{"formula": "(010)-oriented GeCSi₆ surface", "sg": "#8", "case": "5.6 Å film", "xc": "PET-OMat-S (machine-learned potential)", "surface energy σ [J m-2]": 1.22}
{"formula": "(100)-oriented ordered Hf₀.₅Zr₀.₅O₂ surface", "sg": "#59", "case": "7.2 Å film", "xc": "LDA", "remark": "doubtful: it includes the strain energy of another functional's geometry", "surface energy σ [J m-2]": 1.32}
{"formula": "MgFeO2", "sg": "R-3m", "case": "(11-20) surface, 4.4 Å film", "xc": "PBEsol", "surface energy σ [J m-2]": 1.76}
{"formula": "(101̄0)-oriented Ga₃Sc₂AlN₆ surface", "sg": "#157", "case": "4.9 Å film", "xc": "PBE", "remark": "doubtful: it includes the strain energy of another functional's geometry", "surface energy σ [J m-2]": 1.51}
{"formula": "(110)-oriented chalcopyrite magnesium germanium phosphide surface", "case": "8.2 Å film", "xc": "r²SCAN", "surface energy σ [J m-2]": 0.82}
{"formula": "(010)-oriented LiInF₄ surface", "sg": "#60", "case": "5.9 Å film", "xc": "PBEsol", "surface energy σ [J m-2]": 0.41}
{"formula": "(100)-oriented rutile titanium dioxide surface", "case": "6.9 Å film", "xc": "LDA", "remark": "doubtful: it includes the strain energy of another functional's geometry", "surface energy σ [J m-2]": 1.22, "experimental value": "TiO2 (rutile, P42/mnm): mean surface energy = 2.2 J/m² (surface enthalpy)"}
{"formula": "InGaP2", "sg": "Pmn21", "case": "(100) surface, 6.1 Å film", "xc": "PBE", "surface energy σ [J m-2]": 0.58}